At the PBEsol level, MnP-type RuP shows a computed band gap of 0.0 eV. According to HSE06@PBE, MgZnS2 (11-20) (R3m) (d_slab = 7.8 Å) has a computed band gap of 4.0 eV.